{"compound": "Br16 Os3 Sc12", "space_group": "No. 2", "method": "r2SCAN+rVV10", "3d-projected electron count per Sc site in the occupied bands": 1.8, "occupied Sc 3d band centre relative to the VBM [eV]": -2.60, "5d-projected electron count per Os site in the occupied bands": 7.1, "occupied Os 5d band centre relative to the VBM [eV]": -2.13, "4p-projected electron count per Br site in the occupied bands": 5.4, "occupied Br 4p band centre relative to the VBM [eV]": -4.31}
{"compound": "Fe1 Y3", "space_group": "No. 63", "method": "r2SCAN meta-GGA", "elastic modulus c11 [GPa]": 86.1, "elastic modulus c12 [GPa]": 33.3, "elastic modulus c13 [GPa]": 26.0, "elastic modulus c22 [GPa]": 66.4, "elastic modulus c23 [GPa]": 28.3, "elastic modulus c33 [GPa]": 86.7}
{"compound": "Mg6AgIn5", "space_group": "Cmmm", "method": "r2SCAN meta-GGA", "elastic modulus c44 [GPa]": 13.5, "elastic modulus c55 [GPa]": 13.7, "elastic modulus c66 [GPa]": 21.8}
{"compound": "B2 Cr1 Ru5 Sc2", "space_group": "No. 127", "method": "r2SCAN meta-GGA", "nearest-neighbour bond length d(Ru–B) [Å]": 2.20, "nearest-neighbour bond length d(Cr–Ru) [Å]": 2.54, "nearest-neighbour bond length d(Sc–B) [Å]": 2.65}
{"compound": "Bi2 O1 Se2", "space_group": "No. 36", "method": "r2SCAN+rVV10", "elastic modulus c44 [GPa]": 21.9, "elastic modulus c55 [GPa]": 25.4, "elastic modulus c66 [GPa]": 31.4}
{"compound": "Cu1 La1 Pd1 Y1", "space_group": "No. 216", "method": "r2SCAN meta-GGA", "4d-projected electron count per Pd site in the occupied bands": 9.2, "Pd 4d-band center vs. E_F (occupied states) [eV]": -3.36, "3d-projected electron count per Cu site in the occupied bands": 9.7, "Cu 3d-band center vs. E_F (occupied states) [eV]": -3.07}
{"compound": "NSe2", "space_group": "P1", "method": "r2SCAN+rVV10", "elastic modulus c11 [GPa]": 11.1, "elastic modulus c12 [GPa]": 8.8, "elastic modulus c13 [GPa]": 2.1, "elastic modulus c22 [GPa]": 16.3, "elastic modulus c23 [GPa]": 4.4, "elastic modulus c33 [GPa]": 8.0}
{"compound": "Ba1 Ga1 Pd3", "space_group": "No. 8", "method": "r2SCAN meta-GGA", "nearest-neighbour bond length d(Pd–Ga) [Å]": 2.48, "nearest-neighbour bond length d(Ba–Pd) [Å]": 3.07}